Compound; Symmetry; Functional; Result
LuPa2O6; Immm; r²SCAN; formation energy -3.94 eV/atom
Mg4Pd2Sn5; P2/m; r²SCAN; "interband ε2 (3 eV) 9.2; interband ε2 (5 eV) 3.7"